First-principles data

Calculations on Pt3Ni5Rh6 in Amm2 with GGA-PBEsol yield a density of states within about 0.4 eV of the Fermi level of 1.571 states/eV per atom, a spin polarisation near the Fermi level of -10.71 %, a largest spin moment on one atom of 0.650 μB and an energy of mixing from Rh3Ni4 and Rh3Pt4 in the I4/mmm structure of -31.56 meV/atom.

Calculations on MgCd2Y4Ag in I4mm with r²SCAN yield a density of states within about 0.4 eV of the Fermi level of 0.786 states/eV per atom and an energy of mixing from Mg3Y4Ag and Cd3Y4Ag in the P4/mmm structure of 0.148 meV/atom.

With r²SCAN, we obtain for N_O in ScY3O in R-3m (1 out of 7) a density of states within about 0.4 eV of the Fermi level of 1.176 states/eV per atom.

Calculations on neutral V_Ti (site 1 of 2) in Ti2WNbO8 in Cmm2 (cell size N_atoms = 24) with HSE (remark: doubtful: the average over energy may be far from the value at the Fermi level itself, and can even change the other way) yield a density of states within about 0.4 eV of the Fermi level of 0.060 states/eV per atom.

With GGA-PBEsol, we obtain for a neutral C-on-S antisite in Hf4C3S in R-3m (32-atom cell) a density of states within about 0.4 eV of the Fermi level of 0.222 states/eV per atom.

Calculations on InZnTi4N2 in P-6m2 with HSE yield a density of states within about 0.4 eV of the Fermi level of 0.338 states/eV per atom.

With vdW-DF3-opt2, we obtain for W_Ir in A15 IrV3 (1 out of 8) a density of states within about 0.4 eV of the Fermi level of 0.821 states/eV per atom.

With GGA-PBEsol, we obtain for HgZnMg2F4 in P2/m a density of states within about 0.4 eV of the Fermi level of 0.118 states/eV per atom and an energy of mixing from MgHgF2 and MgZnF2 in the R-3m structure of -5.131 meV/atom.